Simulation summary

r2SCAN+rVV10//rev-vdW-DF2 predicts that the reaction 3 Al(C2H5)3(g) + 1/2 [NiCl2]2(g) → NiAl(s) + 2 Al(C2H5)2Cl(g) + 5/2 C2H4(g) + 5/2 C2H6(g) (remark: this method missed its lab check, putting depositions too far uphill) has an electronic energy change of the reaction, ΔE of -3.93 eV, a free energy of reaction, ΔGr, at 200 °C and a partial pressure of 1 bar for each gas of -5.92 eV, a free energy of reaction, ΔGr, at 300 °C and a partial pressure of 1 bar for each gas of -6.31 eV and a free energy of reaction, ΔGr, at 400 °C and a partial pressure of 1 bar for each gas of -6.69 eV.
HSE06 hybrid DFT gives a substitutional silver impurity at the aluminum site in ordered Ga0.75Al0.25P (space group P-43m) (chemically ordered alloy) a distance between Ag and its nearest neighbor P in the +1 charge state of 2.48 Å, a distance of the Ag atom from the lattice site, charge +1 of 0.01 Å, a distance between Ag and its nearest neighbor P in the 0 charge state of 2.42 Å, a distance of the Ag atom from the lattice site, charge 0 of 0.09 Å, a distance between Ag and its nearest neighbor P in the -1 charge state of 2.43 Å and a distance of the Ag atom from the lattice site, charge -1 of 0.02 Å.
ωB97X-D3(BJ) gives the product complex of the gas-phase protolysis Rh(Me-amd)(CO)2 + CH3SH → Rh(CH3S)(CO)2 + HMe-amd (singlet; HMe-amd: N,N'-dimethylacetamidine, Me-amd: N,N'-dimethylacetamidinate) a length of the Rh–N bond that is cleaved in the reaction of 2.11 Å, a Rh-N Mayer bond order (bond broken by the reaction) of 0.36, a length of the H–S bond that is cleaved in the reaction of 2.91 Å, a H-S Mayer bond order (bond broken by the reaction) of 0.02, a rhodium–sulfur distance for the bond that the reaction forms of 2.31 Å and a Mayer bond order of the Rh–S bond formed in the reaction of 0.87.
PW6B95-D3(BJ)//ωB97X-D3(BJ) gives the exchange reaction WH2F4(g) + SiH4(g) → WH3F3(g) + SiH3F(g) (remark: not checked against measurements; a structure keeps a stray imaginary mode) an activation enthalpy ΔH‡ at 298 K for the singlet pathway from isolated reactants of 15.7 kJ mol⁻¹.
r2SCAN ΔSCF on r2SCAN+rVV10 geometries gives a surface Zr atom (bonded to 5 O, and to C of the adsorbate; 1.0 Å below the adsorbate-free surface's top heavy atom) beside reacted CF2 (split into CF (on O and Zr) and F (on Zr)) on bare monoclinic ZrO2(-111) (coverage 0.75 per nm²) (remark: its lab check passed, but had no case like this; other products may be lower; less sure for a transition metal in a compound) a Zr 3d5/2 core-level shift with respect to the substrate line of -0.06 eV, an initial-state contribution to the substrate-referenced zirconium 3d5/2 binding-energy shift of -0.11 eV and a relaxation contribution to the Zr 3d5/2 chemical shift with respect to the substrate peak of 0.05 eV.
r2SCAN meta-GGA predicts that cleavage along a (0001) plane decorated with H interstitials in silicon carbide (space group P6_3mc) (4H polytype, 6.1 H per nm² or 1 per 2 primitive cells of the plane, neutral cell, cut between atomic planes 1.89 Å apart, with Si outermost on one side and C on the other, with H on the relaxed surface after cleaving) (remark: may depend on the slab's thickness) has a work function φ (of the face with H, on the side cut with C outermost) of 3.77 eV.
HSE06 on r2SCAN geometries predicts that an O atom (bonded to 1 In and 2 Ga at 1.83 to 2.16 Å) (the higher in coupling of 2 such) in amorphous In-Ga-O with In:Ga = 1:2 (no defects, quench #6) (remark: such values missed their lab check; a learned potential made the glass) has a nuclear quadrupole coupling constant C_Q of ¹⁷O of 5.72 MHz.
r2SCAN ΔSCF on r2SCAN+rVV10 geometries predicts that a surface Hf atom (bonded to 6 O; 1.5 Å below the adsorbate-free surface's top heavy atom) beside the adsorbed product of the step O-H* + (O)2HfCl2* → (O)3HfCl* + HCl (earlier: HfCl4 binds at O-H and loses Cl as HCl, then the grafted group loses Cl as HCl to another O-H) on hydroxylated m-HfO2(001) at a bridging OH coverage of 7.6 nm⁻² (coverage 0.95 × 10¹⁴ cm⁻²) (remark: its lab check passed, but had no case like this; the product may have lower forms; less sure for a transition metal in a compound) has a Hf 4f7/2 core-level shift with respect to the substrate line of -0.24 eV, an initial-state contribution to the substrate-referenced hafnium 4f7/2 binding-energy shift of -0.43 eV and a relaxation contribution to the Hf 4f7/2 chemical shift with respect to the substrate peak of 0.19 eV.
r2SCAN meta-GGA predicts that a substitutional ruthenium impurity at the gallium site in 3C-gallium phosphide (charge +1, atom: Ga with 4 P at 2.35 to 2.41 Å, 3.8 Å from the defect) has a Ga Bader charge q (ground state) of 0.78 e and a Ga Bader charge variation ΔQ with respect to the perfect lattice of -0.02 e.
r2SCAN meta-GGA gives tin diffusion by exchange with a vacancy in Ru2Al3 (space group I4/mmm) (from substitutional Sn on the Ru sublattice plus an Ru vacancy, the most stable pair having Sn on an Al site) (remark: not checked against measurements; the host rearranges differently round the pair and the lone vacancy) a solute–vacancy binding enthalpy at 0 K (positive when the pair is bound) of 0.57 eV.
ωB97M-V/SMD//B3LYP-D4 with no outer waters gives [Ce(C3H3O4)(H2O)7]³⁺(aq) (tricapped trigonal prismatic, singlet, ligand bound by 2 carboxyl O, protonated at carboxyl O; ligand, in any protonation state: malonate) a min. WBI, Ce–O(ligand carboxyl) of 0.40, a WBI_max for Ce–O(carboxyl) of 0.94, a lowest Ce–OH2 Wiberg bond index of 0.38 and a maximum Ce–OH₂ Wiberg bond index of 0.43.
HSE06 on r2SCAN geometries gives the O atom (of those within 4 Å) whose 1s level changes most at an O vacancy holding one H (charge +1) in amorphous In-Ga-Zn oxide (In:Ga:Zn = 1:3:2) (remark: such values missed their lab check; a learned potential made the glass; some sites include a lasting rearrangement of the glass) a mean magnitude of the ¹⁷O quadrupolar coupling constant C_Q over the 3 sites coordinated by 1 In and 2 Ga of 5.29 MHz and an average of abs(C_Q) for oxygen-17 over the 3 sites where it is bound to 1 In, 2 Ga and 1 Zn of 3.27 MHz.
RPBE on rescaled rev-vdW-DF2 geometries predicts that Nb substituting for one W atom in the first layer of the W(100) surface (remark: the same calculation in rev-vdW-DF2 missed its lab check on pure metals) has an energy to replace one tungsten atom with niobium using the elemental solids as reservoirs of -0.87 eV and a seg. energy (ref. like site at depth 4.6 Å, negative favors this site) of -0.69 eV.
r2SCAN ΔSCF on r2SCAN+rVV10 geometries gives a C atom (in C6H18HfN3; bonded to 3 H and N; one of 6 alike) of the adsorbed product of the step O-H* + Hf(NMe2)4 → O-Hf(NMe2)3* + HNMe2 on TiN(111), with a full layer of O in the places of the next N, and H on one O in three (coverage 1.08 per nm²) (remark: not checked against measurements; an idealized termination; the product may have lower forms; the hole is probably overscreened in this small cell) a core-level C 1s binding-energy shift (relative to C bonded to 3 H and N in gaseous Hf(NMe2)4, a mean over 8 such atoms, after adding the adsorbate-free surface's work function) of -1.12 eV and a final-state (screening) part of the C 1s shift (relative to C bonded to 3 H and N in gaseous Hf(NMe2)4, a mean over 8 such atoms, after adding the adsorbate-free surface's work function) of -1.26 eV.
ωB97M-V//ωB97X-D3(BJ) gives the gas-phase oxidative addition of PH3 to Rh(CH2CHCH2)(CO)2 to form RhH(CH2CHCH2)(PH2)(CO)2 (remark: this method missed its lab check on transition metals' reaction enthalpies; a species has a lower, rearranged form) a 298 K reaction enthalpy of 19.6 kJ mol⁻¹, a Gibbs free energy of reaction at 100 °C and 1 bar of 76.2 kJ mol⁻¹, a Gibbs free energy of reaction at 200 °C and 1 bar of 91.5 kJ mol⁻¹, a Gibbs free energy of reaction at 300 °C and 1 bar of 106.6 kJ mol⁻¹ and a Gibbs free energy of reaction at 400 °C and 1 bar of 121.5 kJ mol⁻¹.
rev-vdW-DF2//r2SCAN+rVV10 gives CF2 adsorbed on bare amorphous Al2O3 (coverage 0.90 per nm², reacted: split into CF (on Al and O) and F (on Al), 1 C-F bond opened) (remark: not checked against measurements; one small patch, and a learned potential made the glass; other products may be lower) a reaction energy for chemisorption from the gas, with reaction at the surface (negative = exothermic) of -3.38 eV.